Computed values

FeCoAl2 in No. 123 by r2SCAN -> colour CIELAB (L*) 77, colour CIELAB (a*) 1, colour CIELAB (b*) 9, colour CIELAB (C*) 9
Ni5GeP2 in No. 71 by r2SCAN -> colour CIELAB (L*) 78, colour CIELAB (a*) -2, colour CIELAB (b*) 7, colour CIELAB (C*) 7
BaLaRh4 in No. 216 by r2SCAN -> colour CIELAB (L*) 79, colour CIELAB (a*) 5, colour CIELAB (b*) 7, colour CIELAB (C*) 9
YScO2 in No. 166 by r2SCAN -> colour CIELAB (L*) 76, colour CIELAB (a*) -9, colour CIELAB (b*) 21, colour CIELAB (C*) 23
Sr2LaSb2 in No. 164 by r2SCAN+rVV10 -> colour CIELAB (L*) 69, colour CIELAB (a*) -3, colour CIELAB (b*) 6, colour CIELAB (C*) 6
ScHfCu2Sn2 in No. 156 by r2SCAN -> colour CIELAB (L*) 77, colour CIELAB (a*) 0.00, colour CIELAB (b*) 6, colour CIELAB (C*) 6
La4GeAsI2 in No. 10 by r2SCAN+rVV10 -> colour CIELAB (L*) 56, colour CIELAB (a*) 1, colour CIELAB (b*) -8, colour CIELAB (C*) 8
ZrNi2Ga3 in No. 191 by r2SCAN -> colour CIELAB (L*) 75, colour CIELAB (a*) 1, colour CIELAB (b*) 2, colour CIELAB (C*) 2
Sr5Ag3 in No. 140 by r2SCAN -> colour CIELAB (L*) 86, colour CIELAB (a*) -1, colour CIELAB (b*) 9, colour CIELAB (C*) 9
Zr6P2O in No. 12 by r2SCAN -> colour CIELAB (L*) 78, colour CIELAB (a*) -1, colour CIELAB (b*) 1, colour CIELAB (C*) 1
HfTcSn in No. 139 by r2SCAN -> colour CIELAB (L*) 75, colour CIELAB (a*) 0.00, colour CIELAB (b*) 1, colour CIELAB (C*) 1
Sc8CoGa3 in No. 186 by r2SCAN -> colour CIELAB (L*) 77, colour CIELAB (a*) 1, colour CIELAB (b*) 1, colour CIELAB (C*) 1
Sr3ZnO in Pm-3m by r2SCAN+rVV10 -> colour CIELAB (L*) 65, colour CIELAB (a*) 0.00, colour CIELAB (b*) 2, colour CIELAB (C*) 2
Cu3Au4Zn2 in No. 12 by r2SCAN -> colour CIELAB (L*) 88, colour CIELAB (a*) 7, colour CIELAB (b*) 20, colour CIELAB (C*) 21
Pd7Bi3 in No. 12 by r2SCAN -> colour CIELAB (L*) 83, colour CIELAB (a*) 0.00, colour CIELAB (b*) 1, colour CIELAB (C*) 1
TaReSi in No. 189 by r2SCAN -> colour CIELAB (L*) 77, colour CIELAB (a*) -4, colour CIELAB (b*) -1, colour CIELAB (C*) 4
MgPd2In in Cmcm by r2SCAN -> colour CIELAB (L*) 80, colour CIELAB (a*) 8, colour CIELAB (b*) 23, colour CIELAB (C*) 25
BaPtSi in P21/c by r2SCAN -> colour CIELAB (L*) 70, colour CIELAB (a*) 2, colour CIELAB (b*) 8, colour CIELAB (C*) 9
SnGeP2 in Ima2 by r2SCAN -> colour CIELAB (L*) 77, colour CIELAB (a*) 1, colour CIELAB (b*) -8, colour CIELAB (C*) 8
RhPt4Cu3 in No. 139 by r2SCAN -> colour CIELAB (L*) 88, colour CIELAB (a*) -1, colour CIELAB (b*) 3, colour CIELAB (C*) 4
YPdPtAl in P-6m2 by r2SCAN -> colour CIELAB (L*) 75, colour CIELAB (a*) 13, colour CIELAB (b*) 12, colour CIELAB (C*) 18
BaIn6 in No. 63 by r2SCAN -> colour CIELAB (L*) 85, colour CIELAB (a*) 0.00, colour CIELAB (b*) -1, colour CIELAB (C*) 1
LaCuGe in No. 109 by r2SCAN -> colour CIELAB (L*) 72, colour CIELAB (a*) 2, colour CIELAB (b*) 4, colour CIELAB (C*) 4
Zr3RhC in Cmcm by r2SCAN -> colour CIELAB (L*) 78, colour CIELAB (a*) -3, colour CIELAB (b*) 9, colour CIELAB (C*) 9